formula & system & theory & remark & 0 K thermochemical threshold energy [eV] \\
\hline
the gas-phase dissociative ionization e⁻ + Si(OMe)2(OEt) → Si(OMe)(OEt)⁺ + OCH3 + 2 e⁻ & - & CCSD(T)//ωB97X-D3(BJ) & not checked against measurements & 11.33 \\
the gas-phase dissociative ionization e⁻ + PhCF3 → C7H5F2⁺ (SMILES F[C](F)c1ccccc1) + F + 2 e⁻ & parent molecule: trifluoromethylbenzene & CCSD(T)//ωB97X-D3(BJ) & - & 12.06 \\
gas-phase dissociative ionization e⁻ + LaCl3(NCMe) → LaCl3⁺ + MeCN + 2 e⁻ & NCMe: acetonitrile & CCSD(T)//ωB97X-D3(BJ) & not checked against measurements & 11.35 \\
the gas-phase ion-pair formation e⁻ + InH2(NMe2) → InH2⁻ + NMe2⁺ (rearranged) + e⁻ & - & B2GP-PLYP-D3(BJ)//ωB97X-D3(BJ) & not checked against measurements & 7.19 \\
gas-phase dissociative ionization e⁻ + Cu(acac)(PMe3) → Cu(PMe3) + acac⁺ (rearranged) + 2 e⁻ & acac: acetylacetonato & r²SCAN-D4//ωB97X-D3(BJ) & not checked against measurements & 12.83 \\
gas-phase dissociative ionization e⁻ + GaMe3(py) → GaMe3 + pyridine⁺ + 2 e⁻ & py: pyridine & B2GP-PLYP-D3(BJ)//ωB97X-D3(BJ) & not checked against measurements & 9.98 \\
the gas-phase dissociative electron attachment e⁻ + InCpCl2 → InCpCl⁻ + Cl & - & ωB97M-V//ωB97X-D3(BJ) & not checked against measurements & 0.61 \\
reaction ReO2Cl3(g) + e⁻ → ReOCl3⁻(g) + O(g) & - & CCSD(T)//ωB97X-D3(BJ) & not checked against measurements; a large triples correction & 1.97 \\
gas-phase dissociative electron attachment e⁻ + P(NEtMe)2(OH) → P(NEtMe)2 + OH⁻ & - & B2GP-PLYP-D3(BJ)//ωB97X-D3(BJ) & not checked against measurements & 2.35 \\
gas-phase dissociative ionization e⁻ + GaMe(NMe2) → GaMe + NMe2⁺ (rearranged) + 2 e⁻ & - & ωB97M-V//ωB97X-D3(BJ) & not checked against measurements & 7.22 \\
gas-phase dissociative ionization e⁻ + RuH(iPr-amd)(CO)2 → RuH(CO)2⁺ + iPr-amd + 2 e⁻ & iPr-amd: N,N'-diisopropylacetamidinato & PBE0-D3(BJ)//ωB97X-D3(BJ) & not checked against measurements & 11.61 \\
the gas-phase dissociative electron attachment e⁻ + SnCpMe3 → SnCpMe2⁻ + CH3 & - & r²SCAN-D4//ωB97X-D3(BJ) & not checked against measurements & 0.57 \\
Y(OAc)2 + rearranged OAc⁺ + 2e⁻ channel in the electron ionization of gas-phase Y(OAc)3 & - & B2GP-PLYP-D3(BJ)//ωB97X-D3(BJ) & not checked against measurements & 13.81 \\
the gas-phase ion-pair formation e⁻ + PdF(acac) → Pd(acac)⁺ + F⁻ + e⁻ & acac: acetylacetonato & r²SCAN-D4//ωB97X-D3(BJ) & not checked against measurements & 7.78 \\
gas-phase ion-pair formation e⁻ + NbO(OH)(OiPr)2 → Nb(OH)(OiPr)2⁺ + O⁻ + e⁻ & - & B2GP-PLYP-D3(BJ)//ωB97X-D3(BJ) & not checked against measurements & 12.09 \\
the gas-phase dissociative ionization e⁻ + Co(vtms)(CO)(NO) → Co(vtms)(NO) + CO⁺ + 2 e⁻ & vtms: vinyltrimethylsilane & ωB97M-V//ωB97X-D3(BJ) & not checked against measurements; spin-contaminated & 15.33 \\